Computed values

Within PBEsol, NaLi2H3 (space group P-3m1) (+2% [11-20] uniaxial strain, lateral dimensions fixed) is found to have a lowest ω_opt(Γ) (< 0 if imaginary) of 154.5 cm^-1 and a mean high-frequency relative permittivity of 3.904.
Within PW91, a free-standing 2D crystal of Mg2SiSe6S (+0.75% in-plane biaxial strain) (remark: doubtful: the cells may differ in a second way, such as a distortion that only some of them made, so their differences needn't come from the stated change) is found to have an EA of 5.23 eV.